Relaxed structures from a DFT study of the reaction OH* + tBuOH → OtBu* + H2O (surface group's replacement) on hydroxylated bixbyite In2O3(111), with 3.4 bridging OH per nm²

They can include metastable forms and reference structures, such as a clean host or a free molecule. Learned potentials proposed many of the starting structures, and made any amorphous part.

A slab (C4H22In48O79), relaxed in r2SCAN+rVV10 with the first 49 atoms held:
153
Lattice="14.3236 0 0 -7.1618 12.4046 0 0 0 27.5" pbc="T T F"
H 4.276 0.312 6.001
H 11.913 3.546 6
H 5.291 8.563 6
H 0.086 6.326 6.257
H -1.729 9.163 6.256
H 1.632 9.319 6.257
O 4.125 0.157 6.938
O 12.12 3.493 6.937
O 5.232 8.755 6.94
O -0.043 6.332 7.211
O 1.694 9.202 7.21
O -1.659 9.272 7.21
O 3.449 5.996 7.621
O -3.697 6.417 7.621
O 0.241 12.394 7.621
O 8.838 3.029 7.812
O 5.363 3.233 7.812
O 7.277 6.14 7.812
O 10.528 0.131 7.859
O 2.008 3.218 7.858
O 8.942 9.053 7.859
In -1.904 5.331 8.169
In 3.492 8.091 8.17
In -1.595 11.385 8.169
In 3.666 1.933 8.328
In 7.031 1.986 8.265
In 10.812 2.209 8.328
In 9.084 5.096 8.264
In 5.364 5.319 8.264
In 7 8.26 8.328
In -0.003 8.269 8.389
In 1.7 5.216 8.525
In -3.497 8.32 8.525
In 1.79 11.269 8.525
In 0.347 2.245 8.673
In -5.394 10.978 8.673
In 5.04 11.583 8.672
O 1.87 0.644 8.817
O 12.826 1.298 8.816
O 6.782 10.46 8.818
O -0.257 4.351 9.133
O 3.517 10.007 9.134
O -3.268 10.448 9.133
O 5.279 0.783 9.196
O 11.002 4.181 9.196
O 5.197 7.437 9.195
O -1.653 7.294 9.305
O 1.667 7.327 9.305
O -0.021 10.185 9.306
O 7.319 2.259 10.32
O 5.459 4.943 10.323
O 8.726 5.217 10.33
O 10.554 1.846 10.524
O 3.477 2.343 10.521
O 7.447 8.219 10.527
O 1.937 4.882 10.688
O -3.907 8.28 10.689
O 1.965 11.64 10.695
O 0.291 2.021 10.849
O -5.561 11.138 10.85
O 5.251 11.644 10.854
In 2.055 0.87 11.167
In 5.406 1.294 11.196
In 12.537 1.344 11.162
In 10.509 4.055 11.206
In 5.566 7.073 11.203
In 6.882 10.188 11.166
In 0.002 4.141 11.314
In -3.579 10.331 11.314
In 3.561 10.323 11.338
In 8.76 1.201 11.448
In 7.166 4.139 11.363
In 3.82 4.219 11.445
In 1.79 6.929 11.46
In 8.904 6.992 11.462
In -2.054 7.397 11.454
In 0.278 10.484 11.463
O -0.292 6.253 11.78
O 1.9 9.01 11.81
O -1.607 9.529 11.767
O 5.193 9.042 11.946
O -3.267 12.385 11.947
O -1.931 3.385 11.95
O 6.872 0.074 12.098
O 10.851 5.935 12.137
O 3.77 6.404 12.109
O 5.608 3.042 12.372
O 8.893 3.33 12.371
O 6.995 6.036 12.378
O 12.65 0.939 13.307
O 1.647 0.975 13.314
O 7.181 10.478 13.316
O 3.332 4.051 13.445
O 9.135 0.841 13.455
O 0.27 3.945 13.495
O 9.027 7.485 13.464
O -3.872 10.194 13.495
O 3.59 10.643 13.547
O 0.375 10.275 13.723
O 1.501 6.946 13.822
O -1.851 7.633 13.818
In -1.738 9.701 13.948
In -0.349 6.033 13.958
In 2.08 9.046 14.048
In -1.687 3.054 14.111
In 5.369 9.394 14.105
In -3.678 12.336 14.108
In 7.16 12.398 14.214
In 7.296 0.036 14.267
In 3.527 6.02 14.299
In -3.664 6.354 14.329
In 10.851 0.181 14.435
In 8.971 2.962 14.438
In 5.239 3.152 14.441
In 1.898 2.922 14.457
In 7.288 6.286 14.451
In 8.76 9.293 14.468
O 3.845 8.071 14.721
O -2.005 5.054 14.779
O -1.786 11.624 14.777
O 7.064 2.123 14.892
O 8.968 5.05 14.895
O 5.489 5.21 14.894
O 3.683 1.828 15.04
O 10.893 2.261 15.043
O 6.928 8.298 15.057
O 0.023 1.937 15.401
O -5.497 11.406 15.406
O 5.465 11.477 15.413
O 2.225 4.731 15.719
O -4.112 8.116 15.714
O 1.886 12.062 15.825
O 1.467 9.562 16.172
H 1.612 10.567 16.17
H -0.118 1.949 16.354
H 5.53 11.361 16.367
H -5.417 11.522 16.358
H 8.957 0.253 16.577
H 2.524 4.618 16.626
H -4.294 7.934 16.64
H 1.897 7.024 16.667
H 3.843 8.632 16.996
H 0.284 7.491 17.23
C 1.354 7.566 17.442
C 1.778 9.022 17.482
H 3.549 10.225 17.735
C 3.27 9.167 17.756
H -0.109 9.752 18.242
H 1.549 7.084 18.402
C 0.951 9.806 18.495
H 1.251 10.856 18.507
H 3.518 8.771 18.743
H 1.095 9.401 19.498

A slab (C4H22In48O79), relaxed in r2SCAN+rVV10 with the first 49 atoms held:
153
Lattice="14.3236 0 0 -7.1618 12.4046 0 0 0 27.5" pbc="T T F"
H 4.276 0.312 6.001
H 11.913 3.546 6
H 5.291 8.563 6
H 0.086 6.326 6.257
H -1.729 9.163 6.256
H 1.632 9.319 6.257
O 4.125 0.157 6.938
O 12.12 3.493 6.937
O 5.232 8.755 6.94
O -0.043 6.332 7.211
O 1.694 9.202 7.21
O -1.659 9.272 7.21
O 3.449 5.996 7.621
O -3.697 6.417 7.621
O 0.241 12.394 7.621
O 8.838 3.029 7.812
O 5.363 3.233 7.812
O 7.277 6.14 7.812
O 10.528 0.131 7.859
O 2.008 3.218 7.858
O 8.942 9.053 7.859
In -1.904 5.331 8.169
In 3.492 8.091 8.17
In -1.595 11.385 8.169
In 3.666 1.933 8.328
In 7.031 1.986 8.265
In 10.812 2.209 8.328
In 9.084 5.096 8.264
In 5.364 5.319 8.264
In 7 8.26 8.328
In -0.003 8.269 8.389
In 1.7 5.216 8.525
In -3.497 8.32 8.525
In 1.79 11.269 8.525
In 0.347 2.245 8.673
In -5.394 10.978 8.673
In 5.04 11.583 8.672
O 1.87 0.644 8.817
O 12.826 1.298 8.816
O 6.782 10.46 8.818
O -0.257 4.351 9.133
O 3.517 10.007 9.134
O -3.268 10.448 9.133
O 5.279 0.783 9.196
O 11.002 4.181 9.196
O 5.197 7.437 9.195
O -1.653 7.294 9.305
O 1.667 7.327 9.305
O -0.021 10.185 9.306
O 7.33 2.218 10.34
O 5.453 4.945 10.324
O 8.721 5.185 10.335
O 3.479 2.351 10.516
O 7.449 8.207 10.525
O 10.542 1.829 10.559
O 1.946 4.887 10.684
O -3.909 8.266 10.683
O 1.954 11.652 10.714
O 0.298 2.028 10.84
O -5.56 11.142 10.835
O 5.261 11.649 10.848
In 2.059 0.874 11.151
In 5.41 1.292 11.198
In 12.549 1.352 11.151
In 10.496 4.027 11.209
In 5.569 7.073 11.209
In 6.89 10.18 11.167
In 0.008 4.149 11.304
In -3.587 10.327 11.3
In 3.576 10.337 11.32
In 7.159 4.113 11.361
In 1.789 6.931 11.448
In 3.819 4.224 11.457
In 8.903 6.972 11.46
In -2.063 7.384 11.451
In 0.263 10.492 11.465
In 8.761 1.177 11.558
O -0.287 6.258 11.768
O 1.888 9.03 11.768
O -1.606 9.534 11.758
O -1.92 3.396 11.925
O -3.266 12.385 11.931
O 5.192 9.042 11.959
O 10.84 5.909 12.13
O 3.765 6.432 12.126
O 6.865 0.065 12.151
O 5.583 3.048 12.368
O 8.883 3.27 12.391
O 6.998 6.013 12.371
O 1.651 0.997 13.291
O 12.704 0.962 13.293
O 7.221 10.475 13.282
O -3.898 10.18 13.448
O 0.279 3.967 13.481
O 3.317 4.091 13.46
O 9.029 7.468 13.459
O 3.587 10.679 13.502
O 9.082 0.757 13.646
O 1.493 6.992 13.797
O -1.87 7.622 13.774
O 0.349 10.219 13.813
In 2.096 9.094 13.937
In -1.795 9.677 13.933
In -0.338 6.056 13.951
In -1.661 3.104 14.083
In 5.372 9.422 14.132
In -3.719 12.347 14.083
In -7.124 12.389 14.208
In 7.175 0.051 14.337
In 3.496 6.076 14.326
In 10.656 6.342 14.326
In 10.972 0.219 14.401
In 5.2 3.204 14.44
In 7.282 6.285 14.445
In 8.751 9.287 14.442
In 1.893 2.944 14.468
In 8.944 2.964 14.474
O -1.98 5.091 14.793
O 3.772 8.16 14.774
O -1.877 11.595 14.759
O 7.008 2.18 14.875
O 10.911 2.361 14.938
O 8.955 5.055 14.902
O 5.454 5.264 14.892
O 3.669 1.844 15.035
O 6.923 8.287 15.028
O 5.639 11.336 15.328
O 0.046 1.945 15.395
O -5.444 11.411 15.379
O 2.174 4.799 15.696
O -4.083 8.146 15.677
H 5.289 11.419 16.225
H -0.08 1.954 16.349
H -5.396 11.532 16.333
O 0.843 11.905 16.319
H 1.871 12.061 16.443
O 3.301 12.291 16.445
H 2.348 4.773 16.641
H -4.2 8.015 16.622
H -1.23 10.26 16.718
H 10.56 0.773 16.812
H 5.524 0.3 16.925
H 0.289 9.532 17.309
C -0.477 10.285 17.509
C 0.15 11.674 17.573
C 6.247 0.345 17.741
H 6.706 1.335 17.739
H -0.967 10.039 18.453
H 1.968 11.011 18.554
H 5.716 0.204 18.686
C 1.172 11.743 18.701
H 8.784 0.331 18.753
H 0.68 11.541 19.654

A slab (C4H22In48O79), relaxed in r2SCAN+rVV10 with the first 49 atoms held:
153
Lattice="14.3236 0 0 -7.1618 12.4046 0 0 0 27.5" pbc="T T F"
H 4.276 0.312 6.001
H 11.913 3.546 6
H 5.291 8.563 6
H 0.086 6.326 6.257
H -1.729 9.163 6.256
H 1.632 9.319 6.257
O 4.125 0.157 6.938
O 12.12 3.493 6.937
O 5.232 8.755 6.94
O -0.043 6.332 7.211
O 1.694 9.202 7.21
O -1.659 9.272 7.21
O 3.449 5.996 7.621
O -3.697 6.417 7.621
O 0.241 12.394 7.621
O 8.838 3.029 7.812
O 5.363 3.233 7.812
O 7.277 6.14 7.812
O 10.528 0.131 7.859
O 2.008 3.218 7.858
O 8.942 9.053 7.859
In -1.904 5.331 8.169
In 3.492 8.091 8.17
In -1.595 11.385 8.169
In 3.666 1.933 8.328
In 7.031 1.986 8.265
In 10.812 2.209 8.328
In 9.084 5.096 8.264
In 5.364 5.319 8.264
In 7 8.26 8.328
In -0.003 8.269 8.389
In 1.7 5.216 8.525
In -3.497 8.32 8.525
In 1.79 11.269 8.525
In 0.347 2.245 8.673
In -5.394 10.978 8.673
In 5.04 11.583 8.672
O 1.87 0.644 8.817
O 12.826 1.298 8.816
O 6.782 10.46 8.818
O -0.257 4.351 9.133
O 3.517 10.007 9.134
O -3.268 10.448 9.133
O 5.279 0.783 9.196
O 11.002 4.181 9.196
O 5.197 7.437 9.195
O -1.653 7.294 9.305
O 1.667 7.327 9.305
O -0.021 10.185 9.306
O 7.333 2.214 10.344
O 5.453 4.946 10.324
O 8.722 5.18 10.336
O 3.475 2.353 10.512
O 7.454 8.2 10.52
O 10.538 1.827 10.559
O 1.942 4.889 10.686
O -3.906 8.266 10.685
O 1.953 11.654 10.717
O 0.293 2.025 10.841
O -5.559 11.141 10.833
O 5.265 11.647 10.843
In 2.059 0.874 11.143
In 5.41 1.293 11.196
In 12.541 1.346 11.159
In 10.496 4.024 11.209
In 5.571 7.064 11.205
In 6.892 10.175 11.154
In 0.004 4.144 11.306
In -3.584 10.327 11.302
In 3.579 10.34 11.316
In 7.161 4.108 11.363
In 1.785 6.935 11.449
In 3.814 4.227 11.454
In 8.907 6.968 11.459
In -2.061 7.385 11.454
In 0.262 10.5 11.467
In 8.763 1.176 11.574
O -0.289 6.256 11.77
O 1.881 9.037 11.772
O -1.598 9.533 11.769
O -1.924 3.389 11.934
O 5.196 9.033 11.941
O -3.268 12.386 11.927
O 10.841 5.91 12.129
O 3.762 6.44 12.127
O 6.862 0.068 12.156
O 5.569 3.055 12.356
O 8.888 3.267 12.401
O 6.998 6.008 12.372
O 12.678 0.946 13.299
O 1.651 1.002 13.281
O 7.221 10.467 13.268
O -3.901 10.172 13.442
O 0.272 3.962 13.482
O 3.307 4.103 13.459
O 9.025 7.459 13.461
O 3.622 10.676 13.487
O 9.07 0.755 13.67
O 1.49 7.001 13.797
O -1.867 7.619 13.783
In 2.1 9.107 13.934
In -1.792 9.677 13.946
O 0.359 10.239 13.85
In -0.34 6.047 13.952
In -1.673 3.081 14.094
In 5.382 9.416 14.102
In -3.725 12.348 14.079
In -7.123 12.392 14.175
In 3.487 6.091 14.326
In 10.655 6.336 14.327
In 7.144 0.071 14.351
In 5.181 3.227 14.425
In 7.284 6.283 14.445
In 8.755 9.284 14.437
In 10.948 0.199 14.471
In 1.886 2.95 14.47
In 8.951 2.953 14.487
O -1.895 11.592 14.749
O 6.984 2.21 14.847
O -1.988 5.075 14.785
O 3.771 8.18 14.79
O 8.955 5.047 14.904
O 5.444 5.283 14.889
O 3.661 1.853 15.027
O 10.909 2.316 14.975
O 6.921 8.293 15.027
O 5.66 11.374 15.341
O 0.037 1.944 15.386
O -5.447 11.413 15.368
O 2.166 4.81 15.692
O -4.088 8.139 15.678
H -0.117 1.945 16.337
H 5.614 11.381 16.302
H -5.375 11.548 16.319
O 3.099 11.85 16.335
H 3.358 10.927 16.422
H 1.676 11.93 16.422
O 0.633 12.031 16.415
H 2.319 4.794 16.641
H -4.21 8.005 16.622
H 5.558 1.029 16.878
H 7.706 2.254 17.138
H -1.762 11.786 17.49
C 7.386 0.198 17.688
C 5.876 0.346 17.668
H 9.157 1.438 17.782
C 8.074 1.545 17.882
H 5.535 0.743 18.627
H 0.2 10.64 18.591
H 1.746 11.497 18.755
C 0.661 11.614 18.765
H 7.858 1.944 18.876
H 0.362 11.969 19.753

A slab (C4H22In48O79), relaxed in r2SCAN+rVV10 with the first 49 atoms held:
153
Lattice="14.3236 0 0 -7.1618 12.4046 0 0 0 27.5" pbc="T T F"
H 4.276 0.312 6.001
H 11.913 3.546 6
H 5.291 8.563 6
H 0.086 6.326 6.257
H -1.729 9.163 6.256
H 1.632 9.319 6.257
O 4.125 0.157 6.938
O 12.12 3.493 6.937
O 5.232 8.755 6.94
O -0.043 6.332 7.211
O 1.694 9.202 7.21
O -1.659 9.272 7.21
O 3.449 5.996 7.622
O -3.696 6.416 7.621
O 0.241 12.394 7.621
O 8.838 3.029 7.812
O 5.363 3.233 7.812
O 7.277 6.14 7.812
O 10.528 0.13 7.859
O 2.008 3.218 7.858
O 8.942 9.052 7.859
In -1.904 5.331 8.169
In 3.492 8.091 8.17
In -1.595 11.385 8.169
In 3.666 1.933 8.328
In 7.031 1.986 8.265
In 10.812 2.209 8.328
In 9.084 5.096 8.264
In 5.364 5.319 8.264
In 7 8.26 8.328
In -0.003 8.269 8.389
In 1.7 5.216 8.525
In -3.497 8.32 8.525
In 1.79 11.269 8.525
In 0.347 2.245 8.673
In -5.394 10.978 8.673
In 5.04 11.583 8.672
O 1.87 0.644 8.817
O 12.826 1.298 8.816
O 6.782 10.46 8.818
O -0.257 4.351 9.133
O 3.517 10.007 9.134
O -3.268 10.448 9.133
O 5.279 0.783 9.196
O 11.002 4.181 9.196
O 5.198 7.437 9.195
O -1.653 7.294 9.305
O 1.667 7.327 9.305
O -0.021 10.185 9.306
O 7.319 2.259 10.32
O 5.458 4.943 10.323
O 8.725 5.218 10.33
O 10.554 1.846 10.523
O 3.476 2.343 10.521
O 7.447 8.219 10.526
O 1.937 4.882 10.688
O -3.906 8.28 10.689
O 1.965 11.64 10.695
O 0.291 2.021 10.848
O -5.561 11.138 10.849
O 5.25 11.644 10.854
In 2.054 0.87 11.167
In 5.407 1.293 11.197
In 12.537 1.345 11.162
In 10.508 4.056 11.205
In 5.566 7.073 11.203
In 6.882 10.188 11.166
In 0.002 4.141 11.314
In -3.578 10.331 11.314
In 3.561 10.323 11.338
In 8.761 1.201 11.447
In 7.165 4.139 11.363
In 3.82 4.218 11.446
In 1.79 6.929 11.461
In 8.904 6.992 11.463
In -2.054 7.397 11.455
In 0.279 10.483 11.465
O -0.291 6.253 11.78
O 1.9 9.012 11.811
O -1.606 9.529 11.768
O -1.932 3.385 11.949
O 5.193 9.042 11.944
O -3.267 12.385 11.946
O 6.872 0.072 12.099
O 10.85 5.935 12.137
O 3.77 6.404 12.109
O 5.608 3.042 12.372
O 8.893 3.331 12.371
O 6.995 6.036 12.378
O 12.65 0.941 13.307
O 1.647 0.974 13.313
O 7.18 10.479 13.315
O 3.331 4.051 13.446
O 9.136 0.841 13.453
O 0.269 3.943 13.494
O 9.027 7.486 13.464
O -3.872 10.195 13.495
O 3.592 10.644 13.548
O 0.376 10.273 13.731
O 1.501 6.949 13.821
O -1.85 7.632 13.817
In -0.347 6.032 13.958
In -1.739 9.7 13.95
In -1.688 3.055 14.109
In 2.082 9.046 14.05
In 5.37 9.394 14.102
In -3.678 12.336 14.107
In 7.159 12.399 14.215
In 7.296 0.037 14.268
In 3.527 6.02 14.299
In -3.664 6.354 14.329
In 10.851 0.183 14.435
In 8.971 2.963 14.437
In 5.238 3.153 14.442
In 1.897 2.921 14.458
In 7.288 6.286 14.451
In 8.76 9.294 14.468
O 3.847 8.071 14.72
O -2.005 5.054 14.779
O -1.787 11.623 14.776
O 7.064 2.124 14.892
O 8.968 5.051 14.894
O 5.489 5.21 14.893
O 3.683 1.828 15.039
O 10.892 2.262 15.042
O 6.928 8.299 15.056
O 0.025 1.937 15.402
O -5.499 11.404 15.406
O 5.465 11.482 15.412
O 2.217 4.733 15.712
O -4.11 8.117 15.711
O 1.879 12.069 15.822
O 1.491 9.562 16.189
H 1.609 10.569 16.168
H -0.114 1.947 16.354
H 5.529 11.365 16.366
H -5.42 11.519 16.359
H 8.947 0.263 16.571
H 2.48 4.64 16.633
H -4.276 7.944 16.642
H 2.126 7.078 16.705
H 3.954 8.801 16.955
H 0.503 7.421 17.323
C 1.57 7.584 17.494
C 1.884 9.067 17.495
C 3.37 9.325 17.715
H 3.571 10.399 17.652
H -0.024 9.664 18.317
H 1.84 7.136 18.452
C 1.038 9.807 18.525
H 1.253 10.878 18.504
H 3.676 8.979 18.705
H 1.252 9.439 19.53

A slab (C4H20In48O78), relaxed in r2SCAN+rVV10 with the first 49 atoms held:
150
Lattice="14.3236 0 0 -7.1618 12.4046 0 0 0 27.5" pbc="T T F"
H 4.276 0.312 6.001
H 11.913 3.546 6
H 5.291 8.563 6
H 0.086 6.326 6.257
H -1.729 9.163 6.256
H 1.632 9.319 6.257
O 4.125 0.157 6.938
O 12.12 3.493 6.937
O 5.232 8.755 6.94
O -0.043 6.332 7.211
O 1.694 9.202 7.21
O -1.659 9.272 7.21
O 3.449 5.996 7.621
O -3.697 6.417 7.621
O 0.241 12.394 7.621
O 8.838 3.029 7.812
O 5.363 3.233 7.812
O 7.277 6.14 7.812
O 10.528 0.131 7.859
O 2.008 3.218 7.858
O 8.942 9.053 7.859
In -1.904 5.331 8.169
In 3.492 8.091 8.17
In -1.595 11.385 8.169
In 3.666 1.933 8.328
In 7.031 1.986 8.265
In 10.812 2.209 8.328
In 9.084 5.096 8.264
In 5.364 5.319 8.264
In 7 8.26 8.328
In -0.003 8.269 8.389
In 1.7 5.216 8.525
In -3.497 8.32 8.525
In 1.79 11.269 8.525
In 0.347 2.245 8.673
In -5.394 10.978 8.673
In 5.04 11.583 8.672
O 1.87 0.644 8.817
O 12.826 1.298 8.816
O 6.782 10.46 8.818
O -0.257 4.351 9.133
O 3.517 10.007 9.134
O -3.268 10.448 9.133
O 5.279 0.783 9.196
O 11.002 4.181 9.196
O 5.197 7.437 9.195
O -1.653 7.294 9.305
O 1.667 7.327 9.305
O -0.021 10.185 9.306
O 7.314 2.244 10.329
O 5.447 4.946 10.328
O 8.718 5.209 10.328
O 10.551 1.842 10.525
O 3.479 2.344 10.524
O 7.448 8.215 10.525
O 1.941 4.883 10.69
O -3.908 8.278 10.689
O 1.957 11.645 10.691
O 0.29 2.021 10.848
O -5.559 11.139 10.846
O 5.263 11.647 10.847
In 2.057 0.872 11.166
In 5.414 1.283 11.205
In 12.536 1.345 11.169
In 10.501 4.047 11.206
In 5.562 7.07 11.205
In 6.887 10.183 11.166
In 0 4.138 11.313
In -3.581 10.332 11.312
In 3.574 10.338 11.312
In 7.16 4.133 11.367
In 8.761 1.198 11.465
In 3.817 4.218 11.462
In 1.785 6.927 11.455
In 8.902 6.985 11.462
In -2.06 7.391 11.455
In 0.265 10.486 11.455
O -0.293 6.251 11.775
O 1.892 9.026 11.773
O -1.608 9.529 11.773
O -1.934 3.386 11.948
O 5.192 9.037 11.947
O -3.264 12.383 11.947
O 6.874 0.047 12.132
O 10.841 5.929 12.132
O 3.762 6.426 12.134
O 5.594 3.043 12.372
O 8.887 3.326 12.379
O 6.993 6.031 12.376
O 12.645 0.941 13.312
O 1.651 0.98 13.31
O 7.187 10.48 13.306
O 9.134 0.844 13.468
O 0.265 3.945 13.491
O 3.323 4.074 13.464
O 9.022 7.482 13.464
O -3.882 10.198 13.488
O 3.609 10.664 13.488
O 1.488 6.983 13.808
O -1.866 7.619 13.806
O 0.36 10.2 13.799
In -0.348 6.03 13.955
In 2.107 9.094 13.951
In -1.773 9.684 13.954
In -1.696 3.052 14.11
In 5.362 9.411 14.107
In -3.675 12.343 14.109
In 7.162 12.402 14.204
In 7.326 0.003 14.318
In 3.495 6.057 14.328
In 10.651 6.343 14.327
In 5.229 3.169 14.445
In 7.282 6.285 14.449
In 10.835 0.172 14.47
In 1.892 2.932 14.464
In 8.96 2.947 14.454
In 8.75 9.295 14.461
O -2.006 5.053 14.776
O 3.779 8.149 14.785
O -1.789 11.61 14.779
O 7.043 2.122 14.881
O 8.958 5.046 14.892
O 5.465 5.239 14.891
O 3.675 1.837 15.042
O 10.892 2.265 15.048
O 6.91 8.298 15.039
O 0.03 1.938 15.402
O -5.497 11.406 15.4
O 5.479 11.45 15.386
O 2.175 4.783 15.7
O -4.11 8.128 15.698
O 1.909 11.92 15.704
H 5.523 11.32 16.339
H -0.107 1.944 16.355
H -5.424 11.522 16.353
H 2.369 4.745 16.641
H -4.242 7.981 16.639
H -0.305 11.139 16.934
H 0.883 9.822 16.963
C 1.754 11.798 17.114
H 3.366 10.355 17.217
H 7.642 1.138 17.271
C 0.631 10.798 17.388
H 9.369 1.472 17.472
H 3.847 12.039 17.57
C 8.572 0.76 17.705
C 3.065 11.285 17.707
H 0.462 10.673 18.46
H 8.457 0.711 18.791
H 2.97 11.098 18.779

A slab (C4H20In48O78), relaxed in r2SCAN+rVV10 with the first 49 atoms held:
150
Lattice="14.3236 0 0 -7.1618 12.4046 0 0 0 27.5" pbc="T T F"
H 4.276 0.312 6.001
H 11.913 3.546 6
H 5.291 8.563 6
H 0.086 6.326 6.257
H -1.729 9.163 6.256
H 1.632 9.319 6.257
O 4.125 0.157 6.938
O 12.12 3.493 6.937
O 5.232 8.755 6.94
O -0.043 6.332 7.211
O 1.694 9.202 7.21
O -1.659 9.272 7.21
O 3.449 5.996 7.621
O -3.697 6.417 7.621
O 0.241 12.394 7.621
O 8.838 3.029 7.812
O 5.363 3.233 7.812
O 7.277 6.14 7.812
O 10.528 0.131 7.859
O 2.008 3.218 7.858
O 8.942 9.053 7.859
In -1.904 5.331 8.169
In 3.492 8.091 8.17
In -1.595 11.385 8.169
In 3.666 1.933 8.328
In 7.031 1.986 8.265
In 10.812 2.209 8.328
In 9.084 5.096 8.264
In 5.364 5.319 8.264
In 7 8.26 8.328
In -0.003 8.269 8.389
In 1.7 5.216 8.525
In -3.497 8.32 8.525
In 1.79 11.269 8.525
In 0.347 2.245 8.673
In -5.394 10.978 8.673
In 5.04 11.583 8.672
O 1.87 0.644 8.817
O 12.826 1.298 8.816
O 6.782 10.46 8.818
O -0.257 4.351 9.133
O 3.517 10.007 9.134
O -3.268 10.448 9.133
O 5.279 0.783 9.196
O 11.002 4.181 9.196
O 5.197 7.437 9.195
O -1.653 7.294 9.305
O 1.667 7.327 9.305
O -0.021 10.185 9.306
O 7.313 2.244 10.329
O 5.449 4.946 10.327
O 8.718 5.21 10.328
O 10.551 1.842 10.524
O 3.478 2.343 10.523
O 7.448 8.215 10.525
O 1.94 4.882 10.689
O -3.907 8.278 10.69
O 1.958 11.645 10.692
O 0.29 2.02 10.848
O -5.559 11.139 10.846
O 5.262 11.647 10.848
In 2.057 0.872 11.166
In 5.415 1.282 11.205
In 12.535 1.345 11.169
In 10.501 4.048 11.206
In 5.562 7.07 11.205
In 6.887 10.183 11.165
In 0 4.138 11.313
In -3.581 10.331 11.312
In 3.573 10.34 11.316
In 7.16 4.133 11.367
In 8.761 1.199 11.464
In 3.817 4.217 11.46
In 1.785 6.926 11.453
In 8.902 6.986 11.462
In -2.059 7.391 11.455
In 0.266 10.489 11.457
O -0.293 6.25 11.774
O 1.89 9.027 11.775
O -1.604 9.53 11.774
O -1.934 3.386 11.946
O 5.19 9.038 11.946
O -3.265 12.383 11.946
O 6.874 0.047 12.135
O 10.842 5.929 12.132
O 3.762 6.424 12.13
O 5.594 3.042 12.372
O 8.887 3.329 12.377
O 6.993 6.032 12.376
O 12.644 0.938 13.313
O 1.649 0.978 13.309
O 7.186 10.479 13.306
O 9.134 0.847 13.463
O 0.266 3.944 13.49
O 3.324 4.071 13.462
O 9.023 7.482 13.464
O -3.882 10.196 13.487
O 3.608 10.663 13.501
O 1.49 6.977 13.806
O -1.865 7.621 13.805
O 0.368 10.202 13.82
In -0.348 6.031 13.954
In 2.109 9.081 13.95
In -1.77 9.686 13.953
In -1.693 3.054 14.108
In 5.365 9.409 14.106
In -3.677 12.341 14.107
In 7.16 12.401 14.203
In 7.322 0.016 14.325
In 3.499 6.051 14.326
In 10.652 6.343 14.327
In 5.229 3.168 14.445
In 7.283 6.283 14.45
In 10.833 0.18 14.473
In 1.892 2.93 14.464
In 8.962 2.947 14.452
In 8.752 9.294 14.461
O -2.004 5.055 14.777
O 3.788 8.138 14.773
O -1.791 11.61 14.775
O 7.044 2.131 14.884
O 8.959 5.046 14.895
O 5.467 5.237 14.892
O 3.674 1.836 15.04
O 10.895 2.273 15.039
O 6.914 8.298 15.042
O 0.03 1.935 15.401
O -5.499 11.405 15.4
O 5.478 11.447 15.398
O 2.178 4.78 15.7
O -4.109 8.127 15.699
O 1.892 12.046 15.725
H 5.572 11.325 16.348
H -0.11 1.943 16.354
H -5.421 11.524 16.352
H 2.374 4.74 16.64
H -4.247 7.975 16.638
H 1.093 9.669 16.643
H 2.863 9.812 16.788
H -0.395 11.634 17.032
C 1.773 11.668 17.091
C 1.906 10.148 17.2
H 7.462 0.797 17.473
H 3.859 12.022 17.541
C 0.406 12.121 17.598
H 9.983 1.036 17.74
C 2.877 12.361 17.886
H 1.845 9.802 18.235
H 0.269 11.873 18.653
H 2.804 12.14 18.953
